HSE run on La3Rh4Ge4 [Immm], r2SCAN-relaxed structure, a < b < c finished: ⟨vF⟩ = 4.68 ×10⁵ m/s